compound & space group & case & method & remark & result \\
\hline
TaVMo2Mn2Ge2 & P-4m2 & 1 + 1 superlattice & DFT (r2SCAN) & doubtful & magnetization M 0.5 Bohr magnetons per atom \\
Sr4Hg3Ga & Pmm2 & - & DFT (r2SCAN) & - & theoretical bandgap energy 0.0 eV \\